{"compound": "CaMnFeGe2", "space_group": "I-4m2", "system": "(100) surface, 5.8 Å film", "method": "HSE12s", "remark": "doubtful: it includes the strain energy of another functional's geometry", "surface energy γ [J/m²]": 1.29}
{"compound": "(10-10) La3RhAg2In3 surface", "space_group": "P-62m, hexagonal", "system": "thickness t = 6.5 Å", "method": "PET-OMAD-S (machine-learned potential)", "surface energy γ [J/m²]": 0.83}
{"compound": "Ca2CdO3", "space_group": "P-3m1", "system": "(10-10) surface, 11.7 Å film", "method": "r2SCAN-L", "remark": "doubtful: it includes the strain energy of another functional's geometry", "surface energy γ [J/m²]": 1.93}
{"compound": "(11-20) FrCrSe2 surface", "space_group": "R-3m, rhombohedral", "system": "thickness t = 5.8 Å", "method": "HISS", "remark": "doubtful: it includes the strain energy of another functional's geometry", "surface energy γ [J/m²]": 0.40}
{"compound": "(10-10) Ca3Mg3In2Ga surface", "space_group": "P-62m, hexagonal", "system": "thickness t = 13.7 Å", "method": "r2SCAN", "surface energy γ [J/m²]": 0.90}
{"compound": "Mn5FeCo4", "space_group": "P4/mmm", "system": "(110) surface, 4.0 Å film", "method": "MEAM (force field)", "surface energy γ [J/m²]": 1.56}
{"compound": "(101) Ba2CaCu2ZnO6 surface", "space_group": "P4/mmm, tetragonal", "system": "thickness t = 7.3 Å", "method": "HSE06", "remark": "doubtful: it includes the strain energy of another functional's geometry", "surface energy γ [J/m²]": 0.55}
{"compound": "(11-20) Pb4SnSeTe4 surface", "space_group": "R-3m, rhombohedral", "system": "thickness t = 9.0 Å", "method": "r2SCAN", "surface energy γ [J/m²]": 0.26}
{"compound": "(010) CdZn3Se2Te2 surface", "space_group": "Cm, monoclinic", "system": "thickness t = 10.5 Å", "method": "MACE-MPA-0 (machine-learned potential)", "surface energy γ [J/m²]": 0.19}
{"compound": "(100) In2Ga2S5Se surface", "space_group": "C2, monoclinic", "system": "thickness t = 9.3 Å", "method": "PBEsol", "remark": "doubtful: the cells may differ in a second way, such as a distortion that only some of them made, so their differences needn't come from the stated change", "surface energy γ [J/m²]": 0.13}
{"compound": "(110) Ta4WCr surface", "space_group": "P4/mmm, tetragonal", "system": "thickness t = 9.0 Å", "method": "PBEsol", "surface energy γ [J/m²]": 2.81}
{"compound": "(100) SrAu2Zn2 surface", "space_group": "I4/mmm, tetragonal", "system": "thickness t = 8.4 Å", "method": "r2SCAN", "surface energy γ [J/m²]": 0.89}